DFT results

formula & space group & method & calculated minimum direct gap minus fundamental gap from G0W0, excluding exciton binding [eV] \\
\hline
rhombohedral K4SeBr2 & No. 166 & G0W0 from r²SCAN & 0.11 \\
tetragonal KMgCl3 & No. 127 & G0W0 from r²SCAN & 0.29 \\
monoclinic Rb2WO4 & No. 12 & G0W0 from r²SCAN & 0.17 \\
trigonal RbAlMo2O8 & No. 147 & G0W0 from r²SCAN & 0.02 \\
triclinic Cu2SnBr6 & No. 2 & G0W0 from r²SCAN & 0.02 \\
tetragonal CaBiO2I & No. 107 & G0W0 from r²SCAN & 0.32 \\
LiGaS2 & I-42d & G0W0 from r²SCAN & 0.00 \\
LiF·2H2O & I-42d & G0W0 from r²SCAN & 0.26 \\
BaSc2O4 & C2/c & G0W0 from r²SCAN & 0.00 \\
monoclinic Na2Ca3Si3O10 & No. 15 & G0W0 from r²SCAN & 0.10 \\
NaLi2TaTe4 & P-42m & G0W0 from r²SCAN & 0.26 \\
monoclinic K2P4O11 & No. 5 & G0W0 from r²SCAN & 0.02 \\
cubic RbKLiAlF6 & No. 216 & G0W0 from r²SCAN & 0.00 \\
beta-SrCN2 & - & G0W0 from r²SCAN & 0.97 \\
monoclinic K2Ti2O5 & No. 12 & G0W0 from r²SCAN & 0.03 \\
Lu3RhO6 & R-3 & G0W0 from r²SCAN & 0.00 \\